{"formula": "one Rh atom on free-standing monolayer 1H-WS2 with one S vacancy in the upper face", "xc": "RPBE on r2SCAN+rVV10 geometries", "remark": "not checked against measurements", "barrier to pass through the sheet from where it lands (from above) [eV]": 5.74, "barrier to pass through the sheet from where it lands (from below) [eV]": 3.95}
{"formula": "one Rh atom on a free-standing trigonal-prismatic (1H) MoSe2 monolayer missing one Se atom from its upper face", "xc": "RPBE on r2SCAN+rVV10 geometries", "remark": "not checked against measurements", "barrier to pass through the sheet from where it lands (from above) [eV]": 3.21, "barrier to pass through the sheet from where it lands (from below) [eV]": 1.39}
{"formula": "one Na atom on suspended single-layer 1H-MoS2 with a pair of neighbouring V_S in the upper face", "xc": "r2SCAN+rVV10", "remark": "not checked against measurements", "barrier to pass through the sheet from where it lands (from above) [eV]": 6.63, "barrier to pass through the sheet from where it lands (from below) [eV]": 6.41}
{"formula": "single Mo atom on freestanding monolayer h-BN with a single B vacancy whose 3 rim atoms are exchanged for O", "xc": "rev-vdW-DF2 on r2SCAN+rVV10 geometries", "remark": "not checked against measurements; assumes that the spin changes freely", "barrier to pass through the sheet from where it lands [eV]": 2.51}
{"formula": "single Sb atom on free-standing monolayer 1H-WS2 with a single W vacancy", "xc": "HSE06+rVV10 on r2SCAN+rVV10 geometries", "remark": "not checked against measurements; a trap on the path costs more to leave; assumes that the spin changes freely; leaving the opening costs more", "barrier to pass through the sheet from where it lands [eV]": 1.40}
{"formula": "h-BN monolayer, free-standing, with a 21.8° tilt grain boundary of 5- and 7-membered rings with like-atom N-N bonds, and one Zn atom", "xc": "RPBE on r2SCAN+rVV10 geometries", "remark": "not checked against measurements", "barrier to pass through the sheet from where it lands (from above) [eV]": 3.16, "barrier to pass through the sheet from where it lands (from below) [eV]": 3.16}
{"formula": "one Au adatom on freestanding perfect 1H-MoS2 monolayer with the in-plane lattice expanded by 6% biaxially", "xc": "r2SCAN+rVV10", "remark": "not checked against measurements", "barrier to pass through the sheet from where it lands [eV]": 1.58}
{"formula": "one Fe atom on free-standing monolayer 1H-WS2 with two S vacancies, one in each face and as close as they can be", "xc": "RPBE on r2SCAN+rVV10 geometries", "remark": "not checked against measurements", "barrier to pass through the sheet from where it lands [eV]": 3.24}